With PET-OMat-S (machine-learned potential), we obtain for a neutral B interstitial in Ga2BP3 in Cc (36-atom cell, from the pure elements) a formation energy of 2.77 eV.
With SCAN, we obtain for the neutral V_Ga defect (site 2 of 2) in ScInGa2O6 in R3 (40-atom cell, μ_i = μ_i(pure element)) (remark: doubtful: it includes the strain energy of another functional's geometry) a formation energy of 9.22 eV.
Calculations on a neutral Si vacancy (site 2 of 3) in Si3Ge3N8 in Pm (28-atom cell, from the pure elements) with MACE-MPA-0 (machine-learned potential) yield a formation energy of 11.30 eV.
Calculations on the neutral V_Se defect in sederholmite (nickel selenide) (in the nickel-rich limit, using a cell of 32 atoms) with SevenNet-0 (machine-learned potential) yield a formation energy of 0.49 eV.
Calculations on the neutral Fe_Co defect in Fe2Co in R32 (in the iron-rich limit, using a cell of 24 atoms) with MACE-MPA-0 (machine-learned potential) yield a formation energy of 0.43 eV.
With r2SCAN, we obtain for the neutral V_O defect (2-fold site) in yttrium hafnate in C2/m (33-atom cell, μ_i = μ_i(pure element)) (remark: doubtful: it includes the strain energy of another functional's geometry) a formation energy of 6.61 eV.
With MACE-MPA-0 (machine-learned potential), we obtain for the neutral V_Mo defect (site 1 of 2) in RuMo3Si8 in Cmmm (24-atom cell, μ_i = μ_i(pure element)) a formation energy of 1.85 eV.
Calculations on the neutral H_i defect in gallium arsenide (in the gallium-rich limit, using a cell of 32 atoms) with LDA (remark: doubtful: it includes the strain energy of another functional's geometry) yield a formation energy of 1.50 eV.
With PBEsol, we obtain for the neutral V_Si defect in YScSi2O7 in C2 (33-atom cell, μ_i = μ_i(pure element)) (remark: doubtful: the run may have ended in a false, metastable or unconverged electronic or spin state) a formation energy of 15.67 eV.
With PBE, we obtain for the neutral V_Cd defect in cadmium diarsenide in I4122 (in the cadmium-rich limit, using a cell of 24 atoms) (remark: doubtful: it includes the strain energy of another functional's geometry) a formation energy of 1.77 eV.
Calculations on the neutral V_Mo defect (next to 3 S and 3 Te) in Mo2STe3 in P3m1 (24-atom cell, μ_i = μ_i(pure element)) with MACE-MPA-0 (machine-learned potential) (remark: doubtful: it includes the strain energy of another functional's geometry) yield a formation energy of 2.68 eV.
With PBE, we obtain for a neutral Si vacancy in Si in Ia-3 (32-atom cell, from the pure elements) a formation energy of 1.90 eV. As measured, Si (Fd-3m) has a vacancy formation energy of 3.6 eV (EPR).